formula  symmetry  theory  result
SrYMg$_{2}$Ni$_{8}$  R3m, No. 160  DFT (r2SCAN)  mean Bader basin volume (Sr) 15.8 Å³; mean Bader basin volume (Y) 14.3 Å³; mean Bader basin volume (Mg) 6.2 Å³; mean Bader basin volume (Ni) 16.3 Å³
KSrScBr$_{6}$  P$\bar{3}$1c, No. 163  r²SCAN+rVV10  mean Bader basin volume (K) 22.1 Å³; mean Bader basin volume (Sr) 19.7 Å³; mean Bader basin volume (Sc) 10.4 Å³; mean Bader basin volume (Br) 42.8 Å³
C$_{16}$H$_{24}$Br$_{2}$N$_{4}$O$_{2}$S$_{2}$  P$\bar{1}$, No. 2  r²SCAN+rVV10  mean Bader basin volume (C) 9.8 Å³; mean Bader basin volume (H) 5.0 Å³; mean Bader basin volume (O) 19.2 Å³; mean Bader basin volume (N) 13.4 Å³; mean Bader basin volume (S) 23.6 Å³; mean Bader basin volume (Br) 41.2 Å³
Hf$_{3}$Ni$_{4}$Si$_{2}$  P$\bar{6}$2m, No. 189  DFT (r2SCAN)  mean Bader basin volume (Hf) 13.2 Å³; mean Bader basin volume (Ni) 13.6 Å³; mean Bader basin volume (Si) 17.5 Å³
V$_{3}$Te$_{4}$Se$_{2}$  C2/m, No. 12  r²SCAN+rVV10  mean Bader basin volume (V) 11.0 Å³; mean Bader basin volume (Te) 32.3 Å³; mean Bader basin volume (Se) 28.8 Å³
Ba2SnTaO6  I4/m  DFT (r2SCAN)  mean Bader basin volume (Ba) 22.6 Å³; mean Bader basin volume (Sn) 13.1 Å³; mean Bader basin volume (Ta) 9.0 Å³; mean Bader basin volume (O) 13.7 Å³
CsPdCr$_{2}$O$_{8}$  P$\bar{3}$, No. 147  DFT (r2SCAN)  mean Bader basin volume (Cs) 34.7 Å³; mean Bader basin volume (Pd) 11.8 Å³; mean Bader basin volume (Cr) 7.4 Å³; mean Bader basin volume (O) 16.1 Å³
ordered Mg$_{2}$RhSn$_{0.5}$Ge$_{0.5}$  P$\bar{6}$m2, No. 187  DFT (r2SCAN)  mean Bader basin volume (Mg) 6.7 Å³; mean Bader basin volume (Rh) 34.1 Å³; mean Bader basin volume (Sn) 26.7 Å³; mean Bader basin volume (Ge) 24.6 Å³
Rb4SnSiTe6  P1  r²SCAN+rVV10  mean Bader basin volume (Rb) 30.9 Å³; mean Bader basin volume (Sn) 26.2 Å³; mean Bader basin volume (Si) 16.5 Å³; mean Bader basin volume (Te) 54.8 Å³
CaPtTeO$_{6}$  P312, No. 149  DFT (r2SCAN)  mean Bader basin volume (Ca) 12.3 Å³; mean Bader basin volume (Pt) 12.7 Å³; mean Bader basin volume (Te) 8.8 Å³; mean Bader basin volume (O) 14.0 Å³
V$_{3}$P$_{6}$O$_{20}$  C222$_{1}$, No. 20  r²SCAN+U  mean Bader basin volume (V) 8.2 Å³; mean Bader basin volume (P) 2.8 Å³; mean Bader basin volume (O) 16.6 Å³
NdIrH$_{6}$  R$\bar{3}$m, No. 166  DFT (r2SCAN)  mean Bader basin volume (Nd) 18.1 Å³; mean Bader basin volume (Ir) 18.8 Å³; mean Bader basin volume (H) 5.8 Å³